With r2SCAN, we obtain for rhombohedral SrCa₂P₂O₈ (R3̄m) an energy offset between the first and second valence bands of 0.00 eV.
With r²SCAN+rVV10, we obtain for Cs3Pm2SmTe6 (C2/m) an energy offset between the first and second valence bands of 0.00 eV.
With r²SCAN+rVV10, we obtain for C18H15ClN4O2 (P-1) an energy offset between the first and second valence bands of 0.16 eV.
Calculations on orthorhombic BaI₂ with r²SCAN+rVV10 yield an energy offset between the first and second valence bands of 0.00 eV.